Relaxed structures from a DFT study of Ca on Hf's site next to Nb on Hf's site in HfO2 (P21/c)

They can include metastable forms and reference structures, such as a clean host or a free molecule. Learned potentials proposed many of the starting structures, and made any amorphous part.

A periodic cell (CaHf46NbO96, charge -1), relaxed in r2SCAN:
144
Lattice="-4.2421 10.3633 -5.2226 4.2421 10.3633 5.2226 11.0983 -5.1817 -5.2226" pbc="T T T"
Hf 7.752 7.552 -8.892
O 6.089 6.508 -8.031
O 6.58 3.829 -7.831
O 6.659 9.14 -7.724
O 8.476 1.756 -7
O 3.359 6.924 -7.009
O 8.488 7.054 -7.037
Hf 5.087 2.815 -6.756
Hf -0.02 7.99 -6.743
Hf 5.128 7.953 -6.737
Hf 7.309 0.212 -6.319
Ca 7.301 5.346 -6.333
Hf 2.194 5.401 -6.312
Hf 2.209 10.575 -6.306
Hf 7.315 10.587 -6.31
O 9.07 9.569 -6.062
O 9.036 -0.86 -6.037
O 3.911 4.337 -6.05
O -1.187 9.5 -6.031
O 3.929 9.496 -6.035
O 9.216 4.325 -5.917
O 10.857 -3.853 -5.363
O 5.728 1.29 -5.346
O 10.859 1.34 -5.329
O 0.614 6.522 -5.337
O 10.844 6.506 -5.317
O 0.629 11.7 -5.336
O 5.727 11.704 -5.336
O 10.85 11.714 -5.323
O 5.676 6.585 -5.221
O 6.136 3.754 -5.071
O 1.121 9.028 -5.104
O 6.26 9.055 -5.111
O 8.049 0.879 -4.416
O 2.908 6.024 -4.395
O -2.181 11.219 -4.406
O 2.934 11.22 -4.407
O 8.04 11.224 -4.397
O 8.175 6.019 -4.226
Hf 9.767 -0.219 -4.126
Nb 9.701 4.936 -4.135
Hf 4.672 4.973 -4.145
Hf -0.46 10.147 -4.128
Hf 4.659 10.136 -4.144
Hf 9.77 10.143 -4.138
Hf 9.77 15.336 -4.128
Hf 6.83 2.35 -3.717
Hf 12.002 2.378 -3.695
Hf 1.764 7.549 -3.699
Hf 11.981 7.548 -3.708
Hf 6.85 7.558 -3.69
Hf 1.756 12.739 -3.696
Hf 6.864 12.737 -3.697
Hf 11.966 12.758 -3.691
O 8.61 3.472 -3.454
O -1.596 13.828 -3.47
O 8.573 -1.698 -3.417
O 3.484 3.45 -3.422
O 3.49 8.624 -3.424
O 8.601 8.621 -3.444
O -1.639 8.653 -3.393
O 3.491 13.803 -3.44
O 8.526 13.848 -3.427
O 10.42 6.399 -2.755
O 5.297 1.253 -2.731
O 10.408 1.276 -2.724
O 0.195 6.427 -2.722
O 5.294 6.423 -2.679
O 0.19 11.616 -2.72
O 5.289 11.604 -2.721
O 10.415 11.581 -2.718
O 5.298 16.802 -2.73
O 5.787 -1.249 -2.495
O 0.684 3.921 -2.495
O 5.806 3.924 -2.49
O 10.863 3.947 -2.528
O 0.687 9.103 -2.489
O 5.803 9.093 -2.511
O 10.909 9.083 -2.497
O 0.705 14.304 -2.508
O 5.779 14.291 -2.501
O 2.504 1.734 -1.795
O 7.612 1.738 -1.804
O 12.709 1.769 -1.78
O 2.489 6.922 -1.783
O 7.584 6.941 -1.764
O 12.716 6.915 -1.799
O 2.492 12.097 -1.794
O 7.598 12.091 -1.796
O 2.494 17.279 -1.791
Hf -0.889 2.805 -1.521
Hf 4.223 2.817 -1.524
Hf 9.338 2.8 -1.512
Hf -0.863 7.973 -1.513
Hf 4.219 7.985 -1.517
Hf 9.326 7.985 -1.53
Hf -0.911 13.171 -1.54
Hf 4.217 13.169 -1.525
Hf 1.324 0.222 -1.09
Hf 1.329 5.388 -1.08
Hf 6.432 5.399 -1.08
Hf 11.549 5.403 -1.092
Hf 1.315 10.579 -1.072
Hf 6.436 10.579 -1.092
Hf 1.319 15.763 -1.076
O 3.065 4.341 -0.827
O 8.164 4.327 -0.831
O 13.269 4.327 -0.821
O 3.06 9.514 -0.82
O 8.164 9.5 -0.823
O 3.05 14.687 -0.82
O 4.864 6.527 -0.093
O 9.965 6.513 -0.131
O 4.872 11.7 -0.118
O 5.363 3.848 0.111
O 10.464 3.842 0.097
O 0.242 3.853 0.115
O 5.366 9.028 0.105
O 10.471 9.017 0.11
O 0.252 14.213 0.119
O 5.355 14.207 0.111
O 0.257 19.402 0.08
O 0.324 9.042 0.164
O 2.066 6.044 0.823
O 7.167 6.029 0.83
O 12.265 6.046 0.804
O 2.083 11.24 0.81
O 7.173 11.216 0.813
O 2.063 16.403 0.825
Hf 3.801 4.973 1.094
Hf 8.899 4.966 1.083
Hf 8.899 10.138 1.081
Hf 3.796 10.152 1.082
Hf 3.78 15.325 1.087
Hf 6 7.557 1.53
Hf 11.124 7.559 1.528
Hf 6.011 12.742 1.522
O 2.631 8.638 1.8
O 7.728 8.624 1.791
O 2.616 13.812 1.796
O 4.424 6.446 2.514
O 4.436 11.622 2.49
O 4.937 9.114 2.712
Hf 3.358 8.002 3.704

A periodic cell (CaHf46NbO96, charge -2, net moment 1 μB), relaxed in r2SCAN:
144
Lattice="-4.2421 10.3633 -5.2226 4.2421 10.3633 5.2226 11.0983 -5.1817 -5.2226" pbc="T T T"
Hf 7.753 7.549 -8.891
O 6.091 6.506 -8.032
O 6.582 3.832 -7.827
O 6.661 9.136 -7.728
O 8.474 1.763 -6.993
O 3.35 6.923 -7.009
O 8.492 7.054 -7.045
Hf 5.088 2.814 -6.753
Hf -0.019 7.989 -6.746
Hf 5.126 7.951 -6.737
Hf 7.31 0.216 -6.317
Ca 7.308 5.349 -6.306
Hf 2.192 5.4 -6.308
Hf 2.208 10.572 -6.304
Hf 7.311 10.587 -6.312
O 9.068 9.565 -6.057
O 9.038 -0.863 -6.04
O 3.902 4.33 -6.049
O 9.258 4.355 -5.97
O -1.184 9.507 -6.039
O 3.929 9.495 -6.037
O 10.858 -3.854 -5.364
O 5.729 1.287 -5.35
O 10.849 1.325 -5.329
O 0.609 6.52 -5.336
O 10.869 6.534 -5.331
O 0.629 11.698 -5.335
O 5.728 11.7 -5.338
O 10.854 11.722 -5.323
O 5.626 6.584 -5.238
O 6.125 3.748 -5.072
O 1.12 9.022 -5.114
O 6.265 9.047 -5.118
O 8.042 0.86 -4.408
O 2.898 6.012 -4.391
O -2.181 11.214 -4.405
O 2.931 11.207 -4.397
O 8.045 11.238 -4.405
Nb 9.75 4.937 -4.167
O 8.095 6.043 -4.227
Hf 9.768 -0.222 -4.127
Hf 4.676 4.975 -4.145
Hf -0.457 10.144 -4.131
Hf 4.67 10.13 -4.144
Hf 9.769 10.144 -4.132
Hf 9.77 15.336 -4.126
Hf 6.857 2.367 -3.703
Hf 11.99 2.383 -3.701
Hf 1.765 7.548 -3.701
Hf 6.878 7.517 -3.704
Hf 11.97 7.537 -3.703
Hf 1.759 12.733 -3.696
Hf 6.861 12.739 -3.703
Hf 11.968 12.761 -3.688
O -1.595 13.829 -3.475
O 8.573 -1.707 -3.423
O 3.481 3.45 -3.421
O 8.589 3.445 -3.418
O -1.628 8.637 -3.412
O 3.494 8.614 -3.435
O 8.595 8.656 -3.419
O 3.491 13.799 -3.44
O 8.525 13.852 -3.425
O 5.296 1.255 -2.725
O 10.41 1.268 -2.724
O 0.2 6.422 -2.723
O 5.289 6.422 -2.678
O 10.408 6.441 -2.711
O 0.191 11.615 -2.725
O 5.289 11.616 -2.727
O 10.413 11.587 -2.718
O 5.291 16.803 -2.724
O 5.789 -1.25 -2.499
O 0.684 3.92 -2.495
O 5.795 3.925 -2.482
O 10.89 3.937 -2.518
O 0.697 9.105 -2.517
O 5.789 9.113 -2.503
O 10.92 9.095 -2.495
O 0.705 14.304 -2.505
O 5.777 14.295 -2.5
O 2.499 1.738 -1.79
O 7.603 1.734 -1.78
O 12.717 1.759 -1.786
O 2.488 6.928 -1.782
O 12.731 6.902 -1.802
O 2.493 12.101 -1.794
O 7.597 12.092 -1.799
O 2.49 17.285 -1.783
O 7.572 6.962 -1.734
Hf -0.888 2.804 -1.523
Hf 4.226 2.815 -1.525
Hf 9.329 2.812 -1.53
Hf -0.852 7.979 -1.512
Hf 4.229 7.99 -1.524
Hf 9.33 7.985 -1.529
Hf -0.909 13.174 -1.538
Hf 4.216 13.166 -1.527
Hf 1.324 0.221 -1.091
Hf 1.33 5.391 -1.08
Hf 6.434 5.405 -1.083
Hf 11.539 5.404 -1.098
Hf 1.313 10.572 -1.074
Hf 6.438 10.577 -1.095
Hf 1.316 15.763 -1.073
O 3.066 4.343 -0.83
O 8.161 4.335 -0.819
O 13.269 4.326 -0.82
O 3.081 9.529 -0.834
O 8.165 9.513 -0.815
O 3.051 14.692 -0.823
O 4.864 6.529 -0.093
O 9.961 6.511 -0.112
O 4.875 11.701 -0.119
O 0.245 3.849 0.112
O 5.362 3.846 0.114
O 10.461 3.845 0.099
O 0.393 8.998 0.099
O 5.371 9.026 0.111
O 10.472 9.014 0.108
O 0.252 14.223 0.126
O 5.35 14.205 0.111
O 0.258 19.405 0.083
O 2.064 6.044 0.82
O 7.159 6.022 0.843
O 12.266 6.047 0.803
O 2.084 11.233 0.811
O 7.173 11.217 0.821
O 2.059 16.397 0.832
Hf 3.801 4.975 1.092
Hf 8.897 4.967 1.086
Hf 3.794 10.15 1.078
Hf 8.905 10.145 1.08
Hf 3.777 15.322 1.089
Hf 6.001 7.557 1.531
Hf 11.121 7.557 1.527
Hf 6.011 12.742 1.523
O 2.637 8.632 1.795
O 7.731 8.623 1.79
O 2.616 13.805 1.793
O 4.426 6.444 2.514
O 4.439 11.619 2.488
O 4.938 9.113 2.715
Hf 3.353 8.003 3.702

A periodic cell (CaHf46NbO96, charge -3, net moment 2 μB), relaxed in r2SCAN:
144
Lattice="-4.2421 10.3633 -5.2226 4.2421 10.3633 5.2226 11.0983 -5.1817 -5.2226" pbc="T T T"
Hf 7.755 7.546 -8.89
O 6.095 6.504 -8.03
O 6.584 3.828 -7.826
O 6.663 9.131 -7.728
O 8.504 7.046 -7.055
O 8.482 1.714 -7.027
O 3.35 6.919 -7.007
Hf 5.089 2.812 -6.752
Hf 5.129 7.949 -6.735
Hf -0.018 7.989 -6.746
Hf 7.31 0.213 -6.319
Ca 7.323 5.344 -6.289
Hf 2.191 5.399 -6.304
Hf 2.206 10.57 -6.305
Hf 7.306 10.594 -6.315
O 9.034 -0.882 -6.032
O 3.896 4.326 -6.047
O 9.205 4.27 -5.992
O -1.179 9.512 -6.047
O 3.928 9.489 -6.036
O 9.061 9.558 -6.049
O 10.865 -3.855 -5.361
O 5.728 1.282 -5.357
O 10.84 1.317 -5.327
O 0.608 6.521 -5.336
O 10.892 6.567 -5.34
O 0.628 11.697 -5.333
O 5.727 11.705 -5.343
O 10.855 11.726 -5.326
O 5.61 6.581 -5.241
O 6.115 3.743 -5.069
O 1.119 9.018 -5.118
O 6.266 9.046 -5.122
O 8.032 0.835 -4.407
O 2.896 6.008 -4.388
O -2.177 11.212 -4.406
O 2.927 11.2 -4.393
O 8.045 11.249 -4.412
Nb 9.819 4.957 -4.163
O 8.093 6.076 -4.241
Hf 9.768 -0.225 -4.126
Hf 4.678 4.975 -4.144
Hf -0.455 10.138 -4.13
Hf 4.674 10.131 -4.147
Hf 9.767 10.145 -4.128
Hf 9.774 15.332 -4.124
Hf 6.881 2.374 -3.697
Hf 11.975 2.396 -3.706
Hf 1.763 7.547 -3.698
Hf 6.891 7.507 -3.708
Hf 11.968 7.532 -3.695
Hf 1.758 12.73 -3.696
Hf 6.856 12.743 -3.71
Hf 11.968 12.754 -3.69
O -1.597 13.835 -3.476
O 8.574 -1.713 -3.417
O 3.48 3.45 -3.42
O 8.579 3.394 -3.408
O -1.623 8.622 -3.436
O 3.496 8.611 -3.441
O 8.593 8.673 -3.403
O 3.489 13.797 -3.439
O 8.52 13.859 -3.422
O 5.291 1.251 -2.72
O 10.412 1.259 -2.724
O 0.214 6.406 -2.731
O 5.29 6.423 -2.678
O 0.191 11.615 -2.73
O 5.288 11.623 -2.732
O 10.399 11.594 -2.723
O 5.289 16.802 -2.715
O 10.43 6.498 -2.65
O 5.791 -1.253 -2.5
O 0.688 3.913 -2.492
O 5.79 3.928 -2.478
O 10.953 3.909 -2.488
O 0.698 9.108 -2.532
O 5.783 9.126 -2.5
O 10.926 9.108 -2.494
O 0.704 14.302 -2.504
O 5.774 14.296 -2.496
O 2.499 1.741 -1.786
O 7.598 1.722 -1.765
O 12.733 1.742 -1.796
O 2.492 6.932 -1.783
O 12.764 6.879 -1.809
O 2.496 12.102 -1.8
O 7.593 12.096 -1.802
O 2.49 17.288 -1.782
O 7.568 6.97 -1.72
Hf 9.318 2.836 -1.556
Hf -0.883 2.802 -1.521
Hf 4.23 2.814 -1.525
Hf -0.867 7.99 -1.508
Hf 4.232 7.995 -1.529
Hf 9.335 7.981 -1.521
Hf -0.907 13.179 -1.535
Hf 4.214 13.164 -1.528
Hf 1.325 0.219 -1.091
Hf 1.327 5.398 -1.079
Hf 6.433 5.409 -1.083
Hf 11.535 5.406 -1.096
Hf 1.308 10.571 -1.075
Hf 6.441 10.579 -1.096
Hf 1.315 15.763 -1.074
O 3.067 4.346 -0.833
O 8.148 4.335 -0.806
O 13.273 4.321 -0.811
O 3.094 9.54 -0.845
O 8.164 9.524 -0.81
O 3.052 14.692 -0.827
O 4.863 6.532 -0.095
O 9.952 6.507 -0.088
O 4.881 11.704 -0.12
O 0.249 3.848 0.114
O 5.358 3.846 0.115
O 10.454 3.855 0.107
O 0.439 8.99 0.067
O 5.376 9.027 0.113
O 10.468 9.004 0.11
O 0.253 14.239 0.132
O 5.348 14.206 0.115
O 0.263 19.407 0.084
O 2.065 6.05 0.814
O 12.273 6.052 0.802
O 2.098 11.239 0.803
O 7.173 11.219 0.826
O 2.064 16.397 0.818
O 7.152 6.021 0.85
Hf 3.795 4.979 1.088
Hf 8.894 4.967 1.092
Hf 3.793 10.15 1.074
Hf 8.909 10.151 1.079
Hf 3.777 15.321 1.091
Hf 6.001 7.56 1.531
Hf 11.12 7.553 1.532
Hf 6.012 12.743 1.525
O 2.644 8.632 1.791
O 7.734 8.622 1.789
O 2.617 13.81 1.798
O 4.43 6.442 2.512
O 4.446 11.615 2.486
O 4.942 9.112 2.716
Hf 3.349 8.004 3.698
